Formula  Space group  Case  Functional  Remark  Result
SrAg$_5$  P6/mmm  (11-20) biaxial strain, ε = +1.5%  optB88-vdW  -  mean density of states in a window of roughly ±0.2 eV centred on E$_F$ 0.398 states/eV per atom; strain energy per atom 2.709 meV/atom; average in-plane normal stress (+ tensile, − compressive) 1.414 GPa
W3Cr  Cmmm  -  SevenNet-l3i5 (machine-learned potential)  -  G$_{VRH}$ 79.29 GPa; E$_{Hill}$ 220.2 GPa; Poisson's ratio (Hill) 0.389; isotropic aggregate V$_P$ 5.139 km s⁻¹; S-wave velocity of the polycrystalline material 2.194 km s⁻¹; Debye temperature Θ$_D$ from the average sound velocity 298.0 K
Li$_3$SbSe$_2$Te$_2$  Cmm2  -  GAM  -  volume 37.9 A^3/atom
Mg$_3$CdTeS$_3$  R3m  -  PBEsol  -  bulk modulus K 52 GPa
La$_3$Tl$_3$S$_3$Te$_2$Se  Cm  -  r²SCAN+SOC  -  formation energy per atom -1.57 eV per atom
Al6Sn5  R-3c  -  PBEsol  -  volume 24.7 A^3/atom
KLuO$_2$  P6$_3$/mmc  -  SevenNet-l3i5 (machine-learned potential)  -  formation energy per atom -2.85 eV per atom
Ti$_3$SiN$_2$  P6$_3$/mmc  -  rev-vdW-DF2  -  mean density of states in a window of roughly ±0.4 eV centred on E$_F$ 0.404 states/eV per atom
MgIr$_2$Ga  P4/mmm  (100) biaxial strain, ε = +1.5%  PET-OMAD-S (machine-learned potential)  -  volume 14.2 A^3/atom
AlPTe$_3$Se  P1  -  r2SCAN  doubtful  static relative permittivity 11.5
CdZn$_4$Te$_5$  P3m1  (0001) biaxial strain, ε = +1%  r2SCAN  without LO-TO splitting  maximum zone-center phonon frequency (no LO-TO splitting) 198 cm^-1
Ga$_2$AlP$_3$  I-4m2  -  PBEsol  -  lowest q = 0 optical phonon frequency ν$_{opt}$ (minus sign if imaginary) 95.56 cm^-1; lattice thermal conductivity at 300 K, averaged over x, y and z 45.12 W/m·K; lattice thermal conductivity perpendicular to the c axis at 300 K 48.07 W/m·K; isotopically pure lattice thermal conductivity κ$_{pure}$ at 300 K, averaged over x, y and z 46.33 W/m·K
SiCl3Br  Pmn21  -  MACE-MPA-0+D3(BJ) (machine-learned potential)  -  volume 32.3 A^3/atom
HfPdCuGe$_2$  I-4m2  -  PET-OMat-S (machine-learned potential)  -  bulk modulus K 136 GPa
AlCl₃ (aluminum chloride)  R-3  at a pressure of 6 GPa  optB88-vdW  -  lowest q = 0 optical phonon frequency ν$_{opt}$ (minus sign if imaginary) 138.6 cm^-1
B4PAsSb2  R3m  +1% uniaxial strain along [11-20]  r2SCAN  -  lowest q = 0 optical phonon frequency ν$_{opt}$ (minus sign if imaginary) 82.31 cm^-1
Sn$_2$Nb$_2$O$_7$  C2/m  -  optPBE-vdW  -  formation energy per atom -2.35 eV per atom
AgCu$_2$AsO$_4$  I-42m  -  r2SCAN  without LO-TO splitting  maximum zone-center phonon frequency (no LO-TO splitting) 728 cm^-1
La$_2$Ni$_3$Ge  P-6m2  (0001) in-plane biaxial strain of +1%, no out-of-plane cell relaxation  MS0  -  mean density of states in a window of roughly ±0.2 eV centred on E$_F$ 0.663 states/eV per atom; strain energy per atom 2.912 meV/atom; average in-plane normal stress (+ tensile, − compressive) 2.190 GPa
Ag$_2$PbCdCl$_6$  R3  -  MACE-MPA-0 (machine-learned potential)  without LO-TO splitting  maximum zone-center phonon frequency (no LO-TO splitting) 235 cm^-1
MnAl  Pm-3m  (111) biaxial strain, ε = -1%  SCAN+rVV10  doubtful  strain energy per atom 2.823 meV/atom
SrMg$_2$O$_3$  Immm  fixed BaMg$_2$O$_3$ cell  DD-r²SCANH  -  calculated minimum direct band gap 5.894 eV
orthorhombic YInO$_3$  -  (001) biaxial strain, ε = -1.5%  PBEsol  -  calculated minimum direct band gap 2.865 eV
CaMo$_2$O$_5$  P2$_1$/m  (100) biaxial strain, ε = +3%  HSE06  doubtful: the cell isn't fully relaxed  calculated minimum direct band gap 0.215 eV; strain energy per atom 18.23 meV/atom; average in-plane normal stress (+ tensile, − compressive) 7.140 GPa